| compound | system | theory | remark | result |
|---|---|---|---|---|
| gallium-doped wurtzite Al0.67Sc0.33N (8.33% of cation sites) | (0001) film at -3% biaxial strain, one quasi-random Al28Sc16Ga4N48 cell, uniform polarization reversal through the layered hexagonal structure | HSE06 on r²SCAN+rVV10 geometries | not checked against measurements | switching barrier 475.9 meV per formula unit |
| polar orthorhombic (Pca21) Hf0.5Zr0.5O2 with Ca on 6.25% of the cation sites and W on 6.25% of the cation sites | stress-free, one quasi-random Hf14Zr14Ca2W2O64 cell, lowest unconstrained path found for polarization reversal in 32 formula units | DFT (PBEsol) | not checked against measurements | switching barrier 25.8 meV per formula unit |
| vacancy-compensated Cr-doped Pca2₁ ZrO2, Cr on 12.5% of cation sites and vacancies on 3.12% of O sites | stress-free, one quasi-random Zr28Cr4O62 cell, uniform polarization reversal with oxygen crossing the cation planes, through Pbcm | DFT-LDA | not checked against measurements; includes an atom's hop to another site | switching barrier 149.0 meV per formula unit; energy of the reversed state relative to the start, with the dopants left in place 21.9 meV per formula unit; spontaneous polarization (half the charge switched along c) 75.7 μC/cm² |
| La,Sc-codoped polar orthorhombic (Pca2_1) Hf0.5Zr0.5O2 with La on 3.12% and Sc on 3.12% of the cation sites and compensating vacancies on 1.56% of the O sites | stress-free, one quasi-random Hf15Zr15LaScO63 cell, uniform polarization reversal with oxygen crossing the cation planes, through Pbcm | r2SCAN meta-GGA | not checked against measurements | switching barrier 153.8 meV per formula unit; energy of the reversed state relative to the start, with the dopants left in place -1.5 meV per formula unit; spontaneous polarization (half the charge switched along c) 67.2 μC/cm² |
| wurtzite Al0.67Sc0.33N with Be on 2.08% of the cation sites and O on 2.08% of the anion sites | stress-free, one quasi-random Al31Sc16BeN47O cell, uniform polarization reversal through the layered hexagonal structure | DFT-LDA | not checked against measurements | switching barrier 50.6 meV per formula unit; energy of the reversed state relative to the start, with the dopants left in place 1.4 meV per formula unit; spontaneous polarization (half the charge switched along c) 108.0 μC/cm² |
| boron-doped wurtzite GaN (16.7% of cation sites) | (0001) film at -1% biaxial strain, one quasi-random Ga40B8N48 cell, lowest unconstrained path found for polarization reversal in 48 formula units | r²SCAN+rVV10 | not checked against measurements | switching barrier 114.7 meV per formula unit |
| AlN (wurtzite), Mg content 8.33% and Zr content 8.33% of cation sites | stress-free, one quasi-random Al40Mg4Zr4N48 cell, uniform polarization reversal through the layered hexagonal structure | r²SCAN+rVV10 | not checked against measurements | switching barrier 153.5 meV per formula unit; energy of the reversed state relative to the start, with the dopants left in place 3.2 meV per formula unit; spontaneous polarization (half the charge switched along c) 123.5 μC/cm² |
| GaN (wurtzite), Zn content 16.7% and Zr content 16.7% of cation sites | stress-free, one quasi-random Ga32Zn8Zr8N48 cell, lowest unconstrained path found for polarization reversal in 48 formula units | DFT-LDA | not checked against measurements | switching barrier 87.3 meV per formula unit |